Computed values

## GdSi2 on β-Ga2O3(001)
r2SCAN results
specific interface energy γi: -2.90 J/m²

## H-terminated diamond(111) contacted by V₃Pd
r2SCAN results
specific interface energy γi: 1.36 J/m²

## diamond(110) contacted by NbNi₃
r2SCAN results
specific interface energy γi: 3.83 J/m²

## TiRe on GaSb(110)
r2SCAN results
specific interface energy γi: 0.35 J/m²

## VSb2 on AlN(000-1)
r2SCAN results
specific interface energy γi: 2.03 J/m²

## GaN(10-10) contacted by PdGe
r2SCAN results
specific interface energy γi: 1.70 J/m²

## c-BN(001) contacted by MgAu
r2SCAN results
specific interface energy γi: 4.21 J/m²

## ScPd on AlGaN2(0001)
r2SCAN results
specific interface energy γi: 0.25 J/m²

## 4H-SiC(0001) contacted by YCu₅
r2SCAN results
specific interface energy γi: 1.39 J/m²

## Si(110) contacted by YB₂
r2SCAN results
specific interface energy γi: 1.07 J/m²

## RhGa on diamond(110)
r2SCAN results
specific interface energy γi: 4.15 J/m²

## AlGaSb₂(001) contacted by Ni₄B₃
r2SCAN results
specific interface energy γi: 1.06 J/m²